Computed values

Q: What does DFT-r2SCAN give for the vacancy-mediated Ta self-diffusion jump in Ta (space group Im-3m, #229) (jump vector (0.5, 0.5, 0.5) in fractional coordinates, jump length 2.86 Å) (remark: not checked against measurements)?
A: The migration barrier is 0.81 eV.

Task: estimate the optB88-vdW//rev-vdW-DF2 result for the reaction Ru(C6H6)(chd)* → Ru(chd)* + C6H6* on Ru(0001) precovered with 7.5 H per nm² (1.59 nm² cell, chd: 1,3-cyclohexadiene) (remark: the same calculation in rev-vdW-DF2 missed its lab check on clean surfaces' barriers; the path may rise further; any barrier to entering the layer is left out; only an estimate, as no saddle converged).
Answer: transition-state energy relative to the gas-phase reactant -0.60 eV

Task: estimate the DFT-r2SCAN result for the point defect F_O in t-ZrO2.
Answer: net atomic charge of F from Bader analysis, defect charge state +1 -0.82 e and net atomic charge of F from Bader analysis, defect charge state -1 -0.81 e

Task: estimate the transition-state theory on optB88-vdW//r²SCAN+rVV10 result for the reaction [C5H7O2]* + Mo(C6H6)2 → [C5H7O2]Mo(C6H6)* + C6H6 at a full inhibitor layer of acetylacetone (enol) (bound by Hacac + NH2* → C5H7O2* + NH3; 3.4 per nm²) on amorphous Si3N4 with 4.3 NH2 and 4.3 NH per nm² (1.16 nm² cell, gas at 10 Pa) (remark: not checked against measurements; from a constrained structure, not a true saddle; its edge-sharing tetrahedra may be unusually reactive; one patch of a glass that a learned potential made; the slab has a lower form; the top may be a constrained point on the way into the layer; with estimated vibrations).
Answer: log10 of the rate constant of the reverse reaction in s⁻¹ at 250 °C 8.1